Q: What does hybrid DFT (HSE06) give for Mg₅Y [P6/mmm] (remark: doubtful: it includes the strain energy of another functional's geometry)?
A: The E − E(Cmmm) is 45.07 meV per atom.